Task: estimate the optB86b-vdW result for SrCaNb2O6 (P4/mmm, No. 123) (remark: doubtful).
Answer: density of states within about 0.2 eV of the Fermi level 0.244 states/eV per atom

Task: estimate the LAK result for CdAs (Fm-3m, No. 225).
Answer: density of states within about 0.2 eV of the Fermi level 0.574 states/eV per atom and mean Fermi velocity 8.406 10⁵ m/s

Task: estimate the r²SCAN+rVV10 result for InAl2As3 (P3m1) (remark: doubtful).
Answer: density of states within about 0.2 eV of the Fermi level 0.346 states/eV per atom

Task: estimate the PBE+D3(BJ) result for SnTiS3Se (P3m1, No. 156) (under 6 GPa pressure).
Answer: density of states within about 0.2 eV of the Fermi level 0.430 states/eV per atom

Task: estimate the DFT (PBEsol) result for WPtO4 (Cmmm, No. 65).
Answer: density of states within about 0.2 eV of the Fermi level 0.387 states/eV per atom

Task: estimate the SCAN result for AuIn4 (Ccce, No. 68) ((010) plane strained biaxially by +2%).
Answer: density of states within about 0.2 eV of the Fermi level 0.373 states/eV per atom

Q: What does DFT-LDA give for HS (P6_3mc, No. 186)?
A: The density of states within about 0.2 eV of the Fermi level is 0.390 states/eV per atom, the mean Fermi velocity is 7.259 10⁵ m/s and the energy relative to the P41212 structure is 336.6 meV/atom.

Q: What does vdW-DF-C09 give for TaReS3Se (P3m1)?
A: The density of states within about 0.2 eV of the Fermi level is 0.734 states/eV per atom, the spin polarisation near the Fermi level is 4.50 % and the largest spin moment on one atom is 0.095 μB.

Q: What does r²SCAN+rVV10 give for Y3Ag2AuMg3 (Amm2)?
A: The density of states within about 0.2 eV of the Fermi level is 0.878 states/eV per atom.

Q: What does DFT (PBEsol) give for Cr3Si-type Nb3Al (under biaxial strain of +1% in the (110) plane, other dimensions fixed)?
A: The density of states within about 0.2 eV of the Fermi level is 1.444 states/eV per atom and the mean in-plane stress, positive in tension is 2.974 GPa.

Task: estimate the WC result for CuZnO2 (P-4m2) (remark: doubtful: a missing or small moment may come from starting with too little spin, or none).
Answer: density of states within about 0.2 eV of the Fermi level 0.893 states/eV per atom, mean Fermi velocity 1.672 10⁵ m/s and largest spin moment on one atom 0.000 μB

Task: estimate the WC result for Ca2LaGeP (P4mm).
Answer: density of states within about 0.2 eV of the Fermi level 0.325 states/eV per atom